First-principles data

Within DFT-r2SCAN, CuNi3O6 [#2] (remark: the magnetic order is undecided) is found to have a magnetic moment per atom of 0.10 μB/atom.
Sr2NiMoO6 [I4/m] (temperature: 300) was studied in DFT-HSE06, where its fraction of the scattering of heat-carrying phonons arising from four-phonon (4ph) processes in an HSE06 Boltzmann transport calculation at 300 K equals 19.4 % and its mean free path above which phonons carry half of the heat at 300 K (Boltzmann transport, HSE06) equals 2.3 nm.
Within r2SCAN, from the optical spectrum, Pt5Ag7 [P-3m1] is found to have a plasma frequency of the conduction electrons of 6.67 eV.
Within DFT-HSE06, chalcopyrite zinc silicon arsenide [#122] is found to have a lattice thermal conductivity along the most conductive direction at 300 K from the Boltzmann transport equation with HSE06 of 21.18 W/m·K.
SrPd6Sn4 [#187] was studied in DFT-PBEsol, where its density ρ equals 9.46 g/cm³, its decomposition energy ΔEd (compound minus competing phases) equals 7 meV per atom and its DOS(EF) equals 0.36 per eV per atom.
ScZr3N [#221] (wavelength: 633, thickness: 10) was studied in DFT-PBEsol, where its b* equals -7, its C* (CIE L*C*h) equals 8, its solar absorptivity of a planar surface equals 42 %, its visible light transmittance of a film 10 nm thick equals 28 %, its photon-energy span of the hyperbolic band equals 0.00 eV and its reflectance difference between polarizations at 633 nm equals 0 points.
Within LDA against the same mixture relaxed again, CaNiIn4 [Cmcm] (compare: mixture) is found to have a formation energy with respect to competing phases (LDA) of 2 meV per atom.
Sc2Se2S [#12] was studied in MPB, on r2SCAN with the gap of HSE06, where its smallest distance between the centers of two waveguides for 1310 nm light equals 1141 nm.